Computed values

Task: estimate the PBE result for LaLuO3 (P3m1) (remark: doubtful).
Answer: m_e* 1.30 mₑ